First-principles data

[LAK] As2PbSi [I-42d, no. 122]: volume per atom = 27.1 Å³ per atom
[DFT-LDA] strontium hexaboride [Pm-3m, no. 221]: volume per atom = 10.1 Å³ per atom